First-principles data

Bis(ethylcyclopentadienyl)ruthenium adsorbed on a full inhibitor layer of bis(dimethylamino)dimethylsilane (bound by SiMe2(NMe2)2 + H* → SiC4H12N* + C2H7N; 2.1 per nm²) on amorphous SiO2 with 4.1 OH per nm² (1.45 nm² cell) was studied in rev-vdW-DF2//r²SCAN+rVV10 (remark: not checked against measurements; one patch of a glass that a learned potential made; the slab has a lower form), where its molecular adsorption energy (negative if bound) equals -0.75 eV.